- wurtzite InN (P63mc), P on N's site, in equilibrium with the phases into which the crystal would decompose: r2SCAN with HSE06 band edges formation energy with Fermi level in mid gap 1.78 eV
- Sr3AlSb3 (Cmce), interstitial Sb, in the growth that favours it most: r2SCAN+rVV10 with HSE06 band edges formation energy with Fermi level at valence band top (charge +3) 1.72 eV, formation energy with Fermi level at valence band top (charge +2) 1.50 eV, formation energy with Fermi level at valence band top (charge +1) 1.43 eV, formation energy with Fermi level at valence band top (charge 0) 2.19 eV, formation energy with Fermi level at valence band top (charge -1) 2.68 eV
- monoclinic Mg2Cd2TeSe3 (C2, no. 5), Li_{Cd} center, optimal growth conditions for forming the defect: r2SCAN+rVV10 with HSE06 band edges (remark: further charges may be stable) formation energy with Fermi level at valence band top (charge +1) 1.69 eV, formation energy with Fermi level at valence band top (charge 0) 0.92 eV, formation energy with Fermi level at valence band top (charge -1) 1.69 eV
- SrAl2O4 (C2), (100) surface, ending in Sr over 2 O, from the bulk band edges: HSE06 hybrid DFT ionization potential 6.40 eV
- AgInTeSe (Cc), Pm on Ag's site: HSE06 hybrid DFT (remark: further charges may be stable; 4f levels left out) transition level above valence band (+2/+1) 0.88 eV, transition level below conduction band (+2/+1) 0.04 eV, transition level above valence band (+1/0) 0.91 eV, transition level below conduction band (+1/0) 0.01 eV
- MgCd2ZnSe4 (I-4), (001) surface, ending in half a plane of CdZn over 2 Se, from the bulk band edges: r2SCAN+rVV10 ionization potential 6.47 eV
- PrBO3 (Pnma), interstitial O: DD-RSH-CAM (remark: further charges may be stable; 4f levels left out) transition level above valence band (+1/0) 1.74 eV, transition level below conduction band (+1/0) 6.29 eV, transition level above valence band (0/-2) 3.61 eV, transition level below conduction band (0/-2) 4.42 eV
- monoclinic La6As3PS2(11-2) surface (C2/m, no. 12), La6As3PS2 termination above La6As3PS2: r2SCAN+rVV10 tensile surface stress averaged over directions 1.1 N/m
- orthorhombic Sr2ZnP2 (Cmc2_1, no. 36), La_{Sr} center, site 4a: 0 0.03 0: r2SCAN+rVV10 with HSE06 band edges transition level above valence band (+1/0) 1.52 eV, transition level below conduction band (+1/0) 0.02 eV
- orthorhombic HgP2 (Pna2_1, no. 33), v_{P} center, site 4a: 0.01 0.73 0.15: r2SCAN with HSE06 band edges (remark: further charges may be stable) emission width at 300 K (electron capture at charge 0) 0.25 eV
- orthorhombic Sr3CaCu4O8(001) surface (Pmmm, no. 47), SrO termination above CuO and CaO, from the bulk band edges: r2SCAN meta-GGA electron affinity 2.52 eV
- monoclinic Y(SeO3)F (P2_1/m, no. 11), H_{i} center: HSE06 hybrid DFT transition level above valence band (+1/0) 2.84 eV, transition level below conduction band (+1/0) 2.66 eV, transition level above valence band (0/-1) 3.19 eV, transition level below conduction band (0/-1) 2.31 eV